short-circuited capacitor of tetragonal P4mm KNbO3(001) with Ir-terminated IrAl(001) electrodes, 16 cation planes thick, ending in NbO2 below and KO above, CsCl-type IrAl strained to fit the film, abrupt single-domain model, polarized toward the top interface, reached by spontaneous reversal from the opposite polarity by TASK on r2SCAN+rVV10 geometries (remark: not checked against measurements; the electrode is strained by up to 6.1%; sensitive to the k-mesh; carriers spilled into the film in r2SCAN+rVV10, so barriers and fields reflect a pinned band edge, not the interface) -> electric field in the film perpendicular to the interfaces (positive in the polarisation direction) -1.9 MV/cm
wurtzite-structured Al0.86B0.14N(0001) thin film with tungsten-terminated WN(0001) top and bottom electrodes shorted together, thickness 8 cation planes, zigzag-chain ordered alloy (minority cation), NiAs-type WN electrodes strained to the film's lattice, monodomain by PBEsol on r2SCAN+rVV10 geometries (remark: not checked against measurements; the electrode is strained by up to 5.5%; an interface reacted) -> electric field in the film perpendicular to the interfaces (positive in the polarisation direction) 1.7 MV/cm
a shorted capacitor of wurtzite GaN (0001) between RuO2-ended SrRuO3(001) electrodes, 8 cation planes thick, cubic perovskite SrRuO3 strained to fit the film, single domain by r2SCAN+rVV10 (remark: not checked against measurements; an electrode reconstructed; an interface reacted) -> electric field in the film perpendicular to the interfaces (positive in the polarisation direction) -6.8 MV/cm
Pca2_1 Hf0.5Zr0.5O2(111) ferroelectric capacitor with Ir(111) electrodes under short-circuit boundary conditions, 6 cation planes thick, ordered alloy, fcc Ir strained to fit the film, abrupt single-domain model, polarization counted from cubic fluorite, with 1/2 O added and 1/2 H added for each outermost cation at its top interface, polarized away from the top interface by TASK on r2SCAN+rVV10 geometries (remark: not checked against measurements) -> electric field in the film perpendicular to the interfaces (positive in the polarisation direction) -2.2 MV/cm
ferroelectric orthorhombic (Pca2_1) Hf0.5Zr0.5O2(001) sandwiched between short-circuited Si-terminated CoSi2(001) electrodes, 8 cation planes thick, ordered alloy, fluorite-type CoSi2 strained to fit the film, abrupt single-domain model, polarization counted from cubic fluorite, with 1/2 H added for each outermost cation at its top interface, polarized away from the top interface by TASK on r2SCAN+rVV10 geometries (remark: not checked against measurements; the electrode is strained by up to 5.1%) -> electric field in the film perpendicular to the interfaces (positive in the polarisation direction) 0.8 MV/cm
zero-bias MIM junction of FE Hf0.5Zr0.5O2(001) (Pca2_1) with W(110) on both sides, 8 cation planes thick, ordered alloy, bcc W strained to fit the film, abrupt single-domain model, polarization counted from cubic fluorite, with 1 O removed for each outermost cation at its top interface, polarized away from the top interface by PBEsol on r2SCAN+rVV10 geometries (remark: not checked against measurements) -> electric field in the film perpendicular to the interfaces (positive in the polarisation direction) 3.3 MV/cm
ferroelectric orthorhombic (Pca2_1) ZrO2(001) sandwiched between short-circuited Co-terminated CoSi2(001) electrodes, 8 cation layers thick, fluorite-type CoSi2 strained to match the film, abrupt interfaces, single domain, polarization relative to cubic fluorite by LDA on r2SCAN+rVV10 geometries (remark: not checked against measurements) -> electric field in the film perpendicular to the interfaces (positive in the polarisation direction) 8.1 MV/cm
(001)-oriented polar orthorhombic ZrO2 (space group Pca2_1) between short-circuited nitrogen-terminated WN(0001) electrodes, thickness 8 cation planes, NiAs-structured WN strained in plane to the ferroelectric, atomically sharp interfaces, monodomain, polarization with respect to the cubic fluorite phase by r2SCAN+rVV10 (remark: not checked against measurements; the electrode is strained by up to 6.8%; an electrode reconstructed) -> electric field in the film perpendicular to the interfaces (positive in the polarisation direction) 11.9 MV/cm
zero-bias MIM junction of FE ZrO2(001) (Pca2_1) with W(110) on both sides, 8 cation planes thick, bcc W strained to fit the film, abrupt single-domain model, polarization counted from cubic fluorite, with 1/2 O removed for each outermost cation at its top interface, polarized away from the top interface by LDA on r2SCAN+rVV10 geometries (remark: not checked against measurements) -> electric field in the film perpendicular to the interfaces (positive in the polarisation direction) 2.6 MV/cm
shorted capacitor of tetragonal (P4mm) BaTiO3 (001) between Ru(0001) electrodes, 11 cation planes thick, ending in BaO, hcp Ru strained to fit the film, single domain by PBEsol on r2SCAN+rVV10 geometries (remark: not checked against measurements; an interface reacted) -> electric field in the film perpendicular to the interfaces (positive in the polarisation direction) 0.7 MV/cm
shorted capacitor of tetragonal (P4mm) PbZr0.5Ti0.5O3 (001) between Ru(0001) electrodes, 11 cation planes thick, ending in (Zr,Ti)O2, ordered alloy, hcp Ru strained to fit the film, abrupt single-domain model by LDA on r2SCAN+rVV10 geometries (remark: not checked against measurements) -> electric field in the film perpendicular to the interfaces (positive in the polarisation direction) -1.2 MV/cm
wurtzite ZnO(0001) slab between two CoAl(110) contacts held at equal potential, 8 cation planes thick, CsCl-type CoAl strained to fit the film, single domain by LDA on r2SCAN+rVV10 geometries (remark: not checked against measurements; an interface reacted; carriers spilled into the film in r2SCAN+rVV10, so barriers and fields reflect a pinned band edge, not the interface) -> electric field in the film perpendicular to the interfaces (positive in the polarisation direction) 5.2 MV/cm
zero-bias MIM junction of FE ZrO2(111) (Pca2_1) with Ru(0001) on both sides, 6 cation planes thick, hcp Ru strained to fit the film, abrupt single-domain model, polarization counted from cubic fluorite, with 1 O removed for each outermost cation at its top interface, polarized toward the top interface by RPBE on r2SCAN+rVV10 geometries (remark: not checked against measurements) -> electric field in the film perpendicular to the interfaces (positive in the polarisation direction) -1.9 MV/cm
wurtzite-structured ZnO(0001) thin film with molybdenum-terminated MoN(0001) top and bottom electrodes shorted together, 8 cation planes thick, NiAs-type MoN strained to fit the film, single domain by LDA on r2SCAN+rVV10 geometries (remark: not checked against measurements; an interface reacted; a band edge is near the Fermi level in r2SCAN+rVV10, so carriers may spill into the film) -> electric field in the film perpendicular to the interfaces (positive in the polarisation direction) -1.3 MV/cm
zero-bias MIM junction of FE HfO2(001) (Pca2_1) with Mo(110) on both sides, 8 cation planes thick, bcc Mo strained to fit the film, abrupt single-domain model, polarization counted from cubic fluorite, with 1/2 O added for each outermost cation at its top interface, polarized away from the top interface by TASK on r2SCAN+rVV10 geometries (remark: not checked against measurements) -> electric field in the film perpendicular to the interfaces (positive in the polarisation direction) 3.6 MV/cm
a shorted capacitor of polar (Pca21) HfO2 (001) between RuAl(110) electrodes, 8 cation planes thick, CsCl-type RuAl strained to fit the film, abrupt single-domain model, polarization counted from cubic fluorite by r2SCAN+rVV10 (remark: not checked against measurements) -> electric field in the film perpendicular to the interfaces (positive in the polarisation direction) 3.8 MV/cm
shorted capacitor of polar (Pca21) ZrO2 (001) on Ti-ended TiN(111) and under Mo(110), 8 cation planes thick, rock-salt TiN and bcc Mo strained to fit the film, abrupt single-domain model, polarization counted from cubic fluorite, polarized away from the top interface by LDA on r2SCAN+rVV10 geometries (remark: not checked against measurements; a band edge is near the Fermi level in r2SCAN+rVV10, so carriers may spill into the film) -> electric field in the film perpendicular to the interfaces (positive in the polarisation direction) -5.0 MV/cm
wurtzite-phase ZnO (0001) layer between two grounded Hf-terminated HfN (111) contacts, B1-phase HfN strained in plane to the film's lattice parameters, 8 cation layers in the film, monodomain by r2SCAN+rVV10 (remark: not checked against measurements; an interface reacted; sensitive to the k-mesh; a band edge is near the Fermi level in r2SCAN+rVV10, so carriers may spill into the film) -> electric field in the film perpendicular to the interfaces (positive in the polarisation direction) -0.9 MV/cm
shorted MIM capacitor with a monoclinic (P21/c) HfO2(001) dielectric and Pt(110) electrodes, 8 cation planes, film clamped to the polar phase's lattice, twofold axis a along the polar phase's long axis, fcc Pt strained to the film, abrupt single-domain model by PBEsol on r2SCAN+rVV10 geometries (remark: not checked against measurements; the electrode is strained by up to 6.2%; an electrode reconstructed) -> abs(Ez) in the film 0.0 MV/cm
bottom Pt(111) / wurtzite Al0.67Sc0.33N (0001) / top Au(111) capacitor at short circuit, 8 cation planes thick, ordered alloy with zigzag chains of the rarer cation, fcc Pt and fcc Au strained to fit the film, abrupt single-domain model, polarized away from the top interface by LDA on r2SCAN+rVV10 geometries (remark: not checked against measurements) -> electric field in the film perpendicular to the interfaces (positive in the polarisation direction) -1.0 MV/cm
wurtzite-structured Zn0.67Mg0.33O(0001) thin film with nitrogen-terminated WN(0001) top and bottom electrodes shorted together, 8-cation-layer monodomain film, minority cations ordered in zigzag chains, sharp interfaces, NiAs-structure WN electrodes strained to the film lattice by LDA on r2SCAN+rVV10 geometries (remark: not checked against measurements; an electrode reconstructed; carriers spilled into the film in r2SCAN+rVV10, so barriers and fields reflect a pinned band edge, not the interface) -> electric field in the film perpendicular to the interfaces (positive in the polarisation direction) -3.1 MV/cm
(001)-oriented polar orthorhombic Hf0.5Zr0.5O2 (space group Pca2_1) between short-circuited titanium-terminated TiN(111) electrodes, 8 cation planes thick, ordered alloy, rock-salt TiN strained to fit the film, abrupt single-domain model, polarization counted from cubic fluorite, with Nb in place of all the outermost cations and 1/2 O added for each outermost cation at its top interface, polarized away from the top interface by PBEsol on r2SCAN+rVV10 geometries (remark: not checked against measurements; the film became distorted at an interface) -> electric field in the film perpendicular to the interfaces (positive in the polarisation direction) -6.7 MV/cm
a shorted capacitor of wurtzite ZnO (0001) between RhAl(110) electrodes, 8 cation planes thick, CsCl-type RhAl strained to fit the film, abrupt single-domain model by LDA on r2SCAN+rVV10 geometries (remark: not checked against measurements; the electrode is strained by up to 6.0%; carriers spilled into the film in r2SCAN+rVV10, so barriers and fields reflect a pinned band edge, not the interface) -> electric field in the film perpendicular to the interfaces (positive in the polarisation direction) 5.5 MV/cm
wurtzite-phase Al0.67Sc0.33N (0001) layer between two grounded Ti-terminated TiN (111) contacts, 8 cation planes thick, ordered alloy with zigzag chains of the rarer cation, rock-salt TiN strained to fit the film, single domain, with Al in place of the metal of the electrode's first plane at its top interface, polarized toward the top interface by LDA on r2SCAN+rVV10 geometries (remark: not checked against measurements; the electrode is strained by up to 5.6%) -> electric field in the film perpendicular to the interfaces (positive in the polarisation direction) 4.6 MV/cm